Calculated properties

formula; symmetry; system; method; result
LuScO₂Br₂; P4mm, #99; -; PBE+D3(BJ); formation energy -3.00 eV per atom
MoSTe; R3m, #160; -; rev-vdW-DF2; volume 21.5 Å³ per atom
Ti₅VO₁₀; Amm2, #38; +3% biaxial strain in the (001) plane, other dimensions held; CHGNet 0.3.0 (machine-learned potential); "energy relative to the unstrained cell 17.50 meV/atom; mean in-plane stress, positive in tension 7.529 GPa"
Zn4Ta2O9; P-3c1; -; LDA; mean electron effective mass 0.51 electron masses
ZrPtS₄; -; 2D slab, -2% uniaxial strain in its plane, at right angles to a shortest lattice vector; SevenNet-0 (machine-learned potential); "energy relative to the unstrained cell 1.507 meV/atom; uniaxial stress, positive in tension -0.666 N/m"
ZnMnSSe; R3m, #160; -; GGA-PBEsol; "density 5.574 g/cm³; mean distance to the nearest neighbour 2.560 Å; lattice constant a 3.642 Å; lattice constant c 18.00 Å; mean distance from the Zn site to its 6 nearest neighbours 2.582 Å"
Cu₂Al₃; P3̄m1, #164; -0.8% biaxial strain in the (0001) plane; GGA-PBEsol; volume 14.4 Å³ per atom
Te (tellurium); Pm3̄m, #221; -; r2SCAN+D3(BJ); density of states within about 0.2 eV of the Fermi level 0.547 states/eV per atom
CoCu; R3̄m, #166; -; MACE-MPA-0 (machine-learned potential); "shear modulus (Hill average) 76.98 GPa; Young's modulus (Hill average) 201.4 GPa; energy relative to the C2/m structure -0.92 meV/atom; Poisson's ratio (Hill average) 0.308; longitudinal speed of sound in a polycrystal 5.591 km/s; transverse speed of sound in a polycrystal 2.944 km/s"
LaCuHf₂O₆; P4/mmm, #123; on the lattice of LaCuTi2O6; HSEsol; computed band gap 2.72 eV
ScAu₂; I4/mmm, #139; -; r²SCAN; "density of states within about 0.2 eV of the Fermi level 0.340 states/eV per atom; mean Fermi velocity 6.055 10⁵ m/s"
ordered Hf₀.₇₅Zr₀.₂₅O₂; P4̄2m, #111; -1% biaxial strain in the (001) plane; GGA-PBE; volume 11.1 Å³ per atom